{"formula": "vacancy-ordered double perovskite Rb2PdCl6", "sg": "Fm-3m", "xc": "r2SCAN+rVV10", "electric field gradient (EFG) Vzz at rubidium nuclei [×10²¹ V/m²]": 0.00, "electric field gradient (EFG) Vzz at palladium nuclei [×10²¹ V/m²]": 0.00, "electric field gradient (EFG) Vzz at chlorine nuclei [×10²¹ V/m²]": 26.9, "asymmetry parameter of the electric field gradient at Cl": 0.00, "absolute value of eQV_zz/h at the chlorine nucleus [MHz]": 53.1, "frequency of the uppermost Cl NQR line [MHz]": 26.6}
{"formula": "CuRhNi2", "sg": "#8", "xc": "r2SCAN", "electric field gradient (EFG) Vzz at rhodium nuclei [×10²¹ V/m²]": -0.52, "asymmetry parameter of the electric field gradient at Rh": 0.84, "electric field gradient (EFG) Vzz at copper nuclei [×10²¹ V/m²]": -0.98, "asymmetry parameter of the electric field gradient at Cu": 0.39, "absolute value of eQV_zz/h at the copper nucleus [MHz]": 5.19, "frequency of the uppermost Cu NQR line [MHz]": 2.66}
{"formula": "ScCuSrS3", "sg": "#12", "xc": "r2SCAN", "electric field gradient (EFG) Vzz at strontium nuclei [×10²¹ V/m²]": 2.61, "asymmetry parameter of the electric field gradient at Sr": 0.70, "absolute value of eQV_zz/h at the strontium nucleus [MHz]": 19.2, "frequency of the uppermost Sr NQR line [MHz]": 3.07, "electric field gradient (EFG) Vzz at copper nuclei [×10²¹ V/m²]": 2.12, "asymmetry parameter of the electric field gradient at Cu": 0.68}
{"formula": "FeTl2SbF6", "sg": "#11", "xc": "r2SCAN+U+rVV10", "electric field gradient (EFG) Vzz at thallium nuclei [×10²¹ V/m²]": 7.62, "asymmetry parameter of the electric field gradient at Tl": 0.97, "electric field gradient (EFG) Vzz at iron nuclei [×10²¹ V/m²]": 15.1, "asymmetry parameter of the electric field gradient at Fe": 0.13, "electric field gradient (EFG) Vzz at antimony nuclei [×10²¹ V/m²]": -62.6, "asymmetry parameter of the electric field gradient at Sb": 0.05}
{"formula": "AlMnBa2Te5", "sg": "#36", "xc": "r2SCAN+rVV10", "electric field gradient (EFG) Vzz at manganese nuclei [×10²¹ V/m²]": 1.97, "asymmetry parameter of the electric field gradient at Mn": 0.78, "absolute value of eQV_zz/h at the manganese nucleus [MHz]": 15.7, "frequency of the uppermost Mn NQR line [MHz]": 4.32, "electric field gradient (EFG) Vzz at aluminum nuclei [×10²¹ V/m²]": 1.08, "asymmetry parameter of the electric field gradient at Al": 0.69}
{"formula": "CaMgAu4", "sg": "P6/mmm", "xc": "r2SCAN", "electric field gradient (EFG) Vzz at calcium nuclei [×10²¹ V/m²]": -0.53, "asymmetry parameter of the electric field gradient at Ca": 0.00, "absolute value of eQV_zz/h at the calcium nucleus [MHz]": 0.522, "frequency of the uppermost Ca NQR line [MHz]": 0.112}
{"formula": "Cs2KRuCl6", "sg": "Fm-3m", "xc": "r2SCAN+rVV10", "electric field gradient (EFG) Vzz at cesium nuclei [×10²¹ V/m²]": 0.42, "asymmetry parameter of the electric field gradient at Cs": 0.79, "absolute value of eQV_zz/h at the cesium nucleus [MHz]": 0.035, "frequency of the uppermost Cs NQR line [MHz]": 0.007, "electric field gradient (EFG) Vzz at potassium nuclei [×10²¹ V/m²]": 0.032, "asymmetry parameter of the electric field gradient at K": 0.22}
{"formula": "NbLaBa2O6", "sg": "#14", "xc": "r2SCAN", "electric field gradient (EFG) Vzz at barium nuclei [×10²¹ V/m²]": -6.59, "asymmetry parameter of the electric field gradient at Ba": 0.52, "absolute value of eQV_zz/h at the barium nucleus [MHz]": 37.6, "frequency of the uppermost Ba NQR line [MHz]": 19.6, "electric field gradient (EFG) Vzz at lanthanum nuclei [×10²¹ V/m²]": -4.84, "asymmetry parameter of the electric field gradient at La": 0.68}
{"formula": "CuSrBaGe2Si", "sg": "#69", "xc": "r2SCAN", "electric field gradient (EFG) Vzz at barium nuclei [×10²¹ V/m²]": 5.34, "asymmetry parameter of the electric field gradient at Ba": 0.80, "absolute value of eQV_zz/h at the barium nucleus [MHz]": 30.5, "frequency of the uppermost Ba NQR line [MHz]": 16.8, "electric field gradient (EFG) Vzz at strontium nuclei [×10²¹ V/m²]": -0.84, "asymmetry parameter of the electric field gradient at Sr": 0.77}
{"formula": "PaCsTe2Cl", "sg": "#11", "xc": "r2SCAN+rVV10", "electric field gradient (EFG) Vzz at cesium nuclei [×10²¹ V/m²]": -5.75, "asymmetry parameter of the electric field gradient at Cs": 0.20, "absolute value of eQV_zz/h at the cesium nucleus [MHz]": 0.477, "frequency of the uppermost Cs NQR line [MHz]": 0.102, "electric field gradient (EFG) Vzz at chlorine nuclei [×10²¹ V/m²]": 2.59, "asymmetry parameter of the electric field gradient at Cl": 0.56}
{"formula": "C4H14F2N2O10P2U2", "sg": "#2", "xc": "r2SCAN+rVV10", "electric field gradient (EFG) Vzz at nitrogen nuclei [×10²¹ V/m²]": -2.16, "asymmetry parameter of the electric field gradient at N": 0.73, "absolute value of eQV_zz/h at the nitrogen nucleus [MHz]": 1.07, "frequency of the uppermost N NQR line [MHz]": 0.997, "electric field gradient (EFG) Vzz at uranium nuclei [×10²¹ V/m²]": 101, "asymmetry parameter of the electric field gradient at U": 0.08}
{"formula": "Zr2Ni3Si", "sg": "P63/mmc", "xc": "r2SCAN", "electric field gradient (EFG) Vzz at zirconium nuclei [×10²¹ V/m²]": -2.41, "asymmetry parameter of the electric field gradient at Zr": 0.00, "absolute value of eQV_zz/h at the zirconium nucleus [MHz]": 10.3, "frequency of the uppermost Zr NQR line [MHz]": 3.08, "electric field gradient (EFG) Vzz at nickel nuclei [×10²¹ V/m²]": 1.21, "asymmetry parameter of the electric field gradient at Ni": 0.94}